Simulation summary

DFT-r2SCAN run on ordered PtS1.5Se0.5, Te_S center (site 1 of 3) in a sheet, 8.33% Te-doped (remark: doubtful) finished: ionization potential = 6.06 eV
EAM (force field) run on Fe2Pd8Al (space group C2/m, monoclinic) finished: shear modulus (Hill average) = 48.80 GPa, Young's modulus (Hill average) = 133.9 GPa, Poisson's ratio (Hill average) = 0.372, longitudinal speed of sound in a polycrystal = 4.797 km/s, transverse speed of sound in a polycrystal = 2.164 km/s, elastic Debye temperature = 299.0 K
DFT-r2SCAN run on BeZnTe2 (space group P3m1, trigonal) finished: energy of formation = -0.48 eV per atom
DFT-HSE06 run on LaZr2NbO8 (space group I-4, tetragonal), neutral Li_i center, relative to the pure elements, supercell of 24 atoms (remark: doubtful: it includes the strain energy of another functional's geometry) finished: defect formation energy = 0.46 eV
r2SCAN+SOC run on CaIn6Ga (space group P4/mmm), neutral B interstitial, 32-atom cell finished: density of states within about 0.4 eV of the Fermi level = 0.418 states/eV per atom
r2SCAN+SOC run on Hf7ZrSi2C4 (space group Cm) finished: density of states within about 0.4 eV of the Fermi level = 0.382 states/eV per atom
WC run on Au3AgIn5 (100) (space group I-4m2, tetragonal), slab thickness = 9.2 Å finished: work function = 4.14 eV
HSE12s run on Ca2RhAl3 (space group P63/mmc), (10-10) surface, 9.6 Å film finished: work function = 2.93 eV
optB86b-vdW run on ordered Ga0.8Al0.2As (space group Cm, monoclinic), neutral V_As center (site 3 of 5), relative to the pure elements, supercell of 30 atoms (remark: doubtful: it includes the strain energy of another functional's geometry) finished: defect formation energy = 3.08 eV
DFT-HSE06 run on Ti3CoAl8 (space group P2/m, monoclinic), neutral V_Ti center (next to 12 Al), 24-atom host supercell finished: density of states within about 0.4 eV of the Fermi level = 0.390 states/eV per atom
TM run on Ba2SnBiO6 (space group Fm-3m, cubic), neutral V_Ba center, relative to the pure elements, supercell of 40 atoms (remark: doubtful: it includes the strain energy of another functional's geometry) finished: defect formation energy = 6.65 eV
DFT-HSE06 run on BaPd2InAl (100) (space group P4/nmm, tetragonal), slab thickness = 6.8 Å finished: density of states within about 0.2 eV of the Fermi level = 0.454 states/eV per atom